Compound, Symmetry, Case, Functional, Remark, Result, lab value
SiCl2F3I, Cmce, -, optB88-vdW, -, computed energy gap 2.2 eV, -
Rb₂MgH₄, "I4/mmm, #139", -, BEEF-vdW, -, enthalpy of formation -0.2 eV atom⁻¹, -
ordered In₀.₅Ga₀.₅S₀.₅Se₀.₅, "R3m, #160", "+1.6% biaxial strain in (0001), no Poisson relaxation", rVV10, doubtful: the gap is so narrow that the bands may be crossed or inverted, computed minimum direct band gap 0.190 eV, -
CoPtAg2Al4, P4mm, -, vdW-DF-cx, -, computed energy gap 0.0 eV, -
Ge₆H₁₆O₄P₂, "P1̄, #2", -, SevenNet-l3i5+D3(BJ) (machine-learned potential), -, lowest ω_opt(Γ) (< 0 if imaginary) 43.88 1/cm, -
C4H12F4O2Se2Sn2, P-1, at 4 GPa, rVV10, -, mean atomic volume 10 Å³/atom, -
Ti₃NiS₆, "R3̄, #148", uniaxially strained by -1.5% along [11̄00], PET-OMAD-S (machine-learned potential), -, total energy per atom referenced to zero strain 1.442 meV atom⁻¹; σ_uniaxial (tensile > 0) -1.933 GPa, -
ordered GaSe₀.₇₅S₀.₂₅, "P6₃mc, #186", 1.5 GPa, r2SCAN+D3(BJ), -, hole effective mass (harmonic mean over directions) 0.311 m_e, -
Ga4Al3P2As5, Imm2, -, GFN1-xTB (tight binding), -, mean atomic volume 23 Å³/atom, -
SnC, "R3m, #160", -, GGA-PBEsol, -, mean atomic volume 16 Å³/atom, -
HfZrTiTe₆, "Cm, #8", uniaxially strained by -1% along [010], DFT-LDA, -, density of states N(E) averaged over approximately EF ± 0.2 eV 0.355 states/eV per atom, -
Mg3In2Si3, Immm, -, r²SCAN, -, mean atomic volume 20 Å³/atom, -
Li2WS4, I-42m, -, rev-vdW-DF2, -, mean atomic volume 24 Å³/atom, -
NaGaCl3Br, Cc, -, r²SCAN, -, enthalpy of formation -1.6 eV atom⁻¹, -
HfZrTaS₆, -, "isolated sheet, both in-plane lattice constants changed by +1.2%", DFT-LDA, -, WF 5.5 eV, -
Ta₂RuC, "P6₃/mmc, #194", 15 GPa, r2SCAN+SOC, -, mean atomic volume 13 Å³/atom, -
Mn₃Co₂Ni₇, "Pmmm, #47", 12 GPa, GGA-PBEsol, -, lattice constant a 3.406 Å; b lattice parameter 3.442 Å; unit-cell parameter c 10.34 Å; crystallographic density Dx 9.502 g/cm³; average distance from each atom to its closest neighbor 2.415 Å; shortest Mn–neighbor distance in the first coordination shell 2.407 Å, -
D1a WNi₄, -, uniaxially strained by -1.2% along [110], r²SCAN, -, unit-cell parameter c 3.541 Å; crystallographic density Dx 12.26 g/cm³; average distance from each atom to its closest neighbor 2.502 Å; shortest Ni–neighbor distance in the first coordination shell 2.499 Å; distance from nickel to the furthest atom in its first coordination sphere 2.547 Å; average lateral strain 0.427 %, "unstrained WNi4 (D1a, I4/m): a = 5.74, c = 3.56 Å"
K₂HfHF₅, "Amm2, #38", -, B3PW91, -, lowest photon energy hν with α ≥ 10 μm⁻¹ 7.144 eV; R at 589 nm 4.811 %; refractive index at a wavelength of 589 nm 1.562; extinction coefficient at 589 nm 0.000; refractive index at a wavelength of 193 nm 1.779; extinction coefficient at 193 nm 0.000, -
Y₂NiZn₃, "Pmm2, #25", -, MACE-MPA-0 (machine-learned potential), -, isotropic shear modulus μ (Hill approximation) 26.87 GPa; Young's modulus (Voigt–Reuss–Hill average) 70.23 GPa; polycrystalline Poisson's ratio ν (Hill average) 0.307; polycrystalline longitudinal elastic wave velocity vl 3.993 km s⁻¹; S-wave velocity of the polycrystalline material 2.108 km s⁻¹; Debye characteristic temperature from elastic data 259.4 K, -
HfAlGa2, P4/mmm, -, r²SCAN, without LO-TO splitting, maximum zone-center phonon frequency (no LO-TO splitting) 282 1/cm, -
CdPb₄Se₅, "I4/mmm, #139", ε_biax = -1% in the (110) plane, r²SCAN, -, "hole effective mass (harmonic mean over directions) 0.248 m_e; total energy per atom referenced to zero strain 2.351 meV atom⁻¹; average in-plane normal stress (+ tensile, − compressive) -1.373 GPa", -
CrB-type MnB, -, ε_biax = -1.6% in the (010) plane, DFT-LDA, -, density of states N(E) averaged over approximately EF ± 0.2 eV 0.533 states/eV per atom; average Fermi velocity 3.044 10⁵ m/s; near-EF spin polarization 12.35 %, -
TlInCl6, C2, -2.4% biaxial strain in the (001) plane, HSE06+D3, -, distance from chlorine to the furthest atom in its first coordination sphere 2.587 Å; strain component in the direction normal to (001) 1.034 %, -
CsRbAgBi, "Ama2, #40", -, r²SCAN, -, S-wave velocity of the polycrystalline material 0.993 km s⁻¹; Debye characteristic temperature from elastic data 95.22 K, -
WV₃S₄Se₂Te₂, "P3m1, #156", -, r2SCAN+D3(BJ), -, mean atomic volume 20 Å³/atom, -
KPH, "P1, #1", uniaxially strained by +3% along [100], vdW-DF2, doubtful, hole effective mass (harmonic mean over directions) 2.319 m_e, -
wurtzite ZnS, P63mc, -, TASK, -, computed energy gap 3.8 eV, "band gap 3.91 eV (2H, 2 K, gap at Gamma)"
ordered Ca₂PBr₀.₅Cl₀.₅, "I4̄, #82", -, MACE-MPA-0 (machine-learned potential), -, enthalpy of formation -1.4 eV atom⁻¹, -
AgCuSe6, C2/m, -2% biaxial strain in the (100) plane, rev-vdW-DF2, -, mean atomic volume 24 Å³/atom, -
KTi₂NbO₆, "C2/m, #12", -, MS2, doubtful: it includes the strain energy of another functional's geometry, enthalpy of formation -2.8 eV atom⁻¹, -
Ti5In3, Cmmm, -, r2SCAN-L, -, density of states N(E) averaged over approximately EF ± 0.2 eV 1.175 states/eV per atom, -